Simulation summary

* the aqueous oxidation of the Ge-H bond of GeH2(SiH3)-H (a cluster model of SiGe) by HO2⁻, 3 further explicit waters, etchant at 1 mol/L, one-step oxidation: ωB97M-V/C-PCM//B3LYP-D4 (remark: this method missed its lab check; the change with temperature is unreliable; B3LYP-D4 and ωB97M-V disagree, so the saddle may be misplaced; probably too high, as this functional overestimates saddles with a long O-O bond; ωB97M-V's barriers for Ge and SiGe are far above those from measured etch rates) log10 of the reaction rate per bond in 1/s from the Eyring equation at 80 °C with 1 M etchant -9.9
* individual Ne atom on a suspended, defect-free single-layer h-BN membrane: r2SCAN+rVV10 (remark: r2SCAN+rVV10 missed its lab check on the few such cases measured; bonds of the sheet break open) ΔE_TS for permeation (vs. free gas) 11.99 eV, through-plane migration barrier (physisorbed state → TS) 12.04 eV
* Ti substituting for Al at the Σ5 (310)[001] symmetric tilt grain boundary in L12 Al3Sc, substituting for Al 2.5 Å from the boundary plane, one solute atom per 1.06 nm²: r²SCAN (remark: not checked against measurements) impurity segregation energy with respect to a substitutional lattice site in bulk Al₃Sc (negative if bound) -0.69 eV
* bare W(110), surface W atom (bonded to H and 10 W, and to C and Zr of the adsorbate; level with the adsorbate-free surface's top heavy atom) beside reacted Zr(NMe2)4 (split into C8H23N4Zr (on W) and H (on W)), coverage 0.88 per nm²: RPBE ΔSCF on r2SCAN+rVV10 geometries (remark: its lab check passed, but had no case like this; other products may be lower) binding energy E_b of the tungsten 4f7/2 level with respect to the Fermi energy after calibration to one experimental line 31.17 eV, W 4f7/2 BE shift from the substrate signal -0.22 eV